When ordered In0.5Ga0.5As(11-20) surface [#156] (film thickness 10.5 Å) is calculated with GGA-PBE, the surface energy is 0.38 J/m².
We ran GGA-PBEsol on AuGe2(311) surface [#225] (film thickness 7.5 Å) and found that its surface energy is 0.69 J/m².
We ran GGA-PBE on the (10-10) surface of Zr2CO [R-3m] (5.7 Å film) and found that its surface energy is 2.49 J/m².
When WRuO4(010) surface [#65] (film thickness 3.4 Å) is calculated with GGA-PBEsol, the surface energy is 0.90 J/m².
When the (100) surface of Mn2RuGe [Ama2] (6.1 Å film) is calculated with PET-OMat-S (machine-learned potential), the surface energy is 1.73 J/m².
When AlB2-type chromium diboride(11-20) surface [#191] (film thickness 5.9 Å) is calculated with r²SCAN (remark: doubtful: it includes the strain energy of another functional's geometry), the surface energy is 2.85 J/m².
We ran GGA-PBEsol on the (010) surface of Nb2AsP [Imm2] (3.4 Å film) (remark: doubtful: it includes the strain energy of another functional's geometry) and found that its surface energy is 2.09 J/m².
When PdNi(100) surface [#59] (film thickness 8.1 Å) is calculated with GGA-PBE, the surface energy is 1.77 J/m².
We ran PET-MAD-S 1.6 (machine-learned potential) on MgSb2(010) surface [#11] (film thickness 10.1 Å) and found that its surface energy is 0.38 J/m².
We ran GGA-PBE on ordered NiGe0.5Si0.5(100) surface [#4] (film thickness 13.7 Å) (remark: doubtful: it includes the strain energy of another functional's geometry) and found that its surface energy is 0.42 J/m².
When ordered CdS0.5Se0.5(11-20) surface [#160] (film thickness 6.4 Å) is calculated with WC (remark: doubtful: it includes the strain energy of another functional's geometry), the surface energy is 0.38 J/m².
We ran PET-MAD-S 1.6+D3(BJ) (machine-learned potential) on Sb2SeTe2(010) surface [#8] (film thickness 8.4 Å) and found that its surface energy is 0.36 J/m².
When AlCu(110) surface [#123] (film thickness 11.8 Å) is calculated with DFT-LDA (remark: doubtful: it includes the strain energy of another functional's geometry), the surface energy is 1.37 J/m².
When ordered Ta0.5Nb0.5Sb(100) surface [#44] (film thickness 5.5 Å) is calculated with MACE-MPA-0 (machine-learned potential), the surface energy is 1.30 J/m².
When HfTaSi(110) surface [#69] (film thickness 4.5 Å) is calculated with DFT-LDA (remark: doubtful: it includes the strain energy of another functional's geometry), the surface energy is 2.46 J/m².
When Lu2YN3(010) surface [#71] (film thickness 9.6 Å) is calculated with GGA-PBEsol (remark: doubtful: it includes the strain energy of another functional's geometry), the surface energy is 1.27 J/m².
When ordered Mg0.25Zn0.75O(010) surface [#8] (film thickness 6.6 Å) is calculated with GGA-PBE, the surface energy is 0.99 J/m².
We ran AM05 on TlPb(11-20) surface [#166] (film thickness 10.3 Å) (remark: doubtful: it includes the strain energy of another functional's geometry) and found that its surface energy is 0.36 J/m².
When the (100) surface of CoFe [Cmmm] (8.3 Å film) is calculated with LDA (VWN) (remark: doubtful: it includes the strain energy of another functional's geometry), the surface energy is 3.15 J/m².
When ordered Hf0.5Ti1.5N(010) surface [#38] (film thickness 7.0 Å) is calculated with GGA-PBEsol, the surface energy is 2.42 J/m².
We ran GGA-PBEsol on PdSeS(010) surface [#29] (film thickness 17.1 Å) and found that its surface energy is 0.85 J/m².
When HfNbCN(11-20) surface [#160] (film thickness 8.0 Å) is calculated with GGA-PBE, the surface energy is 2.85 J/m².
We ran PET-OMat-S (machine-learned potential) on RuGe(110) surface [#221] (film thickness 12.9 Å) and found that its surface energy is 1.17 J/m².
When GeSiCSn(11-20) surface [#156] (film thickness 3.7 Å) is calculated with GGA-PBE, the surface energy is 0.72 J/m².
We ran GGA-PBE on the (001) surface of SnOS [P213] (11.5 Å film) (remark: doubtful: it includes the strain energy of another functional's geometry) and found that its surface energy is 0.53 J/m².
When Hf2N2S(11-20) surface [#194] (film thickness 3.6 Å) is calculated with GGA-PBEsol, the surface energy is 1.58 J/m².
We ran GGA-PBEsol on BiSbSeTe2(010) surface [#8] (film thickness 4.2 Å) and found that its surface energy is 0.29 J/m².
We ran r2SCAN+rVV10 on NaBi(101) surface [#123] (film thickness 16.9 Å) (remark: doubtful: it includes the strain energy of another functional's geometry) and found that its surface energy is 0.40 J/m².
We ran GGA-PBE on the (100) surface of WGeSi [I4mm] (8.1 Å film) (remark: doubtful: it includes the strain energy of another functional's geometry) and found that its surface energy is 2.23 J/m².
When GST-124(10-11) surface [#166] (film thickness 3.7 Å) is calculated with GGA-PBEsol, the surface energy is 0.44 J/m².
We ran AM05 on tetragonal tungsten silicide(110) surface [#139] (film thickness 9.0 Å) (remark: doubtful: it includes the strain energy of another functional's geometry) and found that its surface energy is 2.55 J/m².
When Y2TeO6(10-11) surface [#148] (film thickness 9.8 Å) is calculated with MACE-MPA-0 (machine-learned potential), the surface energy is 0.76 J/m².